Formula, Space group, Functional, Remark, ω_max(Γ) [cm⁻¹]
Al2GaIn2N5, I-4m2, PET-OMAD-S (machine-learned potential), without LO-TO splitting, 712
GaAg4Y, F-43m, SevenNet-l3i5 (machine-learned potential), without LO-TO splitting, 233